{"compound": "monoclinic HfO2", "space_group": "P21/c", "system": "(010) surface, 5.2 Å film", "experimental value": "HfO2 (phase not stated): electron affinity 2.7 eV", "method": "PBEsol", "electron affinity (EA) [eV]": 1.90}
{"compound": "Ga5AlP6", "space_group": "P3m1", "system": "neutral P vacancy (site 5 of 6), 48-atom cell", "method": "PBE", "remark": "doubtful: the moment doesn't fit the electron count, so bands are partly filled on this k-mesh", "calculated largest energy gap near the Fermi level [eV]": 0.253, "calculated gap between the highest occupied and lowest unoccupied levels [eV]": 0.000}
{"compound": "α-TiO", "space_group": "C2/m", "method": "PBEsol", "average DOS within approximately ±0.2 eV of the Fermi level [states/eV per atom]": 0.393}
{"compound": "ZnK4P2", "space_group": "R-3m", "system": "neutral zinc-site vacancy (V_{Zn}), 28-atom supercell, referenced to the pure elements", "method": "r2SCAN", "defect formation energy [eV]": 2.08}
{"compound": "MnFeNi", "space_group": "Pmmm", "system": "(110) surface, 8.0 Å film", "method": "MEAM (force field)", "surface energy σ [J m⁻²]": 1.71}
{"compound": "bismuth telluride (Bi2Te3)", "system": "bromine-for-tellurium substitution (Br_{Te}) (3-fold site) in a sheet, 4.76% Br doping", "method": "PBEsol", "calculated largest energy gap near the Fermi level [eV]": 0.872, "calculated gap between the highest occupied and lowest unoccupied levels [eV]": 0.000}
{"compound": "Pt3TeSe5", "space_group": "P31m", "system": "Fe substituting for Pt, 1 in 9", "method": "PBE", "average DOS within approximately ±0.4 eV of the Fermi level [states/eV per atom]": 0.380}
{"compound": "WZrC", "space_group": "P3m1", "system": "hafnium-for-zirconium substitution (Hf_{Zr}), 1 in every 9 substituted", "method": "PBE", "average DOS within approximately ±0.4 eV of the Fermi level [states/eV per atom]": 0.539}
{"compound": "SiH", "space_group": "P-3m1", "system": "2D form, 3L", "method": "LDA", "ionization potential [eV]": 5.24}
{"compound": "ZnMg5S6", "space_group": "Cmmm", "system": "neutral sulfur-site vacancy (V_{S}) (site 2 of 4), 24-atom supercell, referenced to the pure elements", "method": "PBEsol", "defect formation energy [eV]": 3.06}
{"compound": "Zr2MoRh3", "space_group": "R-3m", "system": "neutral Rh vacancy, 24-atom cell", "method": "LDA", "average DOS within approximately ±0.4 eV of the Fermi level [states/eV per atom]": 1.004}
{"compound": "IrLaKO4", "space_group": "I4mm", "method": "PBEsol", "a [Å]": 3.905, "c [Å]": 12.51}
{"compound": "CoFe", "space_group": "Cmmm", "system": "(010) surface, 11.9 Å film", "method": "PBE", "remark": "doubtful: it includes the strain energy of another functional's geometry", "surface energy σ [J m⁻²]": 2.29}
{"compound": "S-Al2CuMg", "system": "neutral magnesium-on-copper antisite (Mg_{Cu}), 32-atom supercell, referenced to the pure elements", "method": "r2SCAN", "defect formation energy [eV]": 2.01}
{"compound": "LiPd2Sn", "space_group": "Fm-3m", "system": "(110) surface, 8.9 Å film", "method": "PBEsol", "surface energy σ [J m⁻²]": 1.05}
{"compound": "Mo2SeS3", "space_group": "Cm", "method": "LDA", "volume per atom [Å3/atom]": 17.6}
{"compound": "PtFeSi2", "space_group": "P21", "method": "PBE", "volume per atom [Å3/atom]": 12.8}
{"compound": "GaAlSb2", "space_group": "P-4m2", "method": "GW (G0W0 from PBEsol)", "calculated band gap E_g [eV]": 0.92}
{"compound": "copper metasilicate (CuSiO3)", "space_group": "Pmma", "system": "2D form, layer count 1", "method": "PBE+D3(BJ)", "remark": "not the ground state", "electron affinity (EA) [eV]": 5.81}
{"compound": "MoTaN2", "space_group": "P-3m1", "method": "vdW-DF-cx", "average DOS within approximately ±0.4 eV of the Fermi level [states/eV per atom]": 0.418}
{"compound": "CdCs2SeSO6", "space_group": "R3m", "method": "SevenNet-l3i5+D3(BJ) (machine-learned potential)", "formation energy per atom [eV/atom]": -1.47}
{"compound": "orthorhombic SnAg3", "system": "(100) facet, 4.8 Å thin film", "method": "PBE", "work function [eV]": 4.36}
{"compound": "Ga3InN4", "space_group": "Cm", "method": "PBEsol", "hole effective mass (harmonic mean over directions) [m_e]": 0.339}
{"compound": "Al2NP", "space_group": "R3m", "method": "r2SCAN+rVV10", "polycrystalline shear modulus in the Voigt-Reuss-Hill approximation [GPa]": 66.09, "Young's modulus (Voigt–Reuss–Hill average) [GPa]": 168.2, "elastic tensor component C11 [GPa]": 213.8, "elastic tensor component C12 [GPa]": 70.98, "elastic tensor component C13 [GPa]": 62.13}